Calculated properties

Cd₃HgZn₄Te₈ [No. 160] by PET-OMat-S (machine-learned potential) (remark: without LO-TO splitting) => highest Γ-point phonon frequency 179 cm⁻¹
Sc₄Co₂Sn₅ [No. 12] by MACE-MPA-0 (machine-learned potential) (remark: without LO-TO splitting) => highest Γ-point phonon frequency 245 cm⁻¹
Au₂B₂S₂TeSe [No. 5] by MACE-MPA-0 (machine-learned potential) (remark: without LO-TO splitting) => highest Γ-point phonon frequency 657 cm⁻¹
NiAg₂CuSn₄ [No. 12] by DFT-PBEsol (remark: without LO-TO splitting) => highest Γ-point phonon frequency 213 cm⁻¹
P₂Se₅ (phosphorus pentaselenide) [No. 12] by rev-vdW-DF2 (remark: without LO-TO splitting) => highest Γ-point phonon frequency 341 cm⁻¹
Rb₂MgZn₂S₄ [No. 12] by DFT-PBEsol (remark: without LO-TO splitting) => highest Γ-point phonon frequency 336 cm⁻¹
NaLaZr₂O₆ [No. 15] by MACE-MPA-0 (machine-learned potential) (remark: without LO-TO splitting) => highest Γ-point phonon frequency 735 cm⁻¹
CH₄ (methane) [No. 217], external pressure of 1.5 GPa by r²SCAN+D3(BJ) (remark: without LO-TO splitting) => highest Γ-point phonon frequency 3175 cm⁻¹